Calculated properties

Q: What does HSE06+D3(BJ) give for monoclinic NbTiSe4 (P2/m, No. 10) (remark: without LO-TO splitting)?
A: The highest optical phonon frequency at Γ is 342 1/cm.

Task: estimate the DFT-PBEsol result for MgCdSTe (P3m1) (+1% uniaxial strain along [0001]) (remark: without LO-TO splitting).
Answer: highest optical phonon frequency at Γ 339 1/cm

Task: estimate the DFT (r2SCAN) result for NiAs-type SnPt (P6_3/mmc, No. 194) (+1.5% equibiaxial strain in (0001)) (remark: without LO-TO splitting).
Answer: highest optical phonon frequency at Γ 190 1/cm

Task: estimate the DFT-PBEsol result for SrPtO3 (Imma) (+2% biaxial strain in the (100) plane, other dimensions held) (remark: without LO-TO splitting).
Answer: highest optical phonon frequency at Γ 569 1/cm